Computed values

Compound  Method  Remark  Thermochemical reaction threshold ΔE(0 K) [eV]
gas-phase ion-pair formation e⁻ + P(NEtMe)2(OH) → P(NEtMe)(OH)⁻ + NEtMe⁺ (rearranged) + e⁻  PBE0-D3(BJ)//ωB97X-D3(BJ)  not checked against measurements  7.73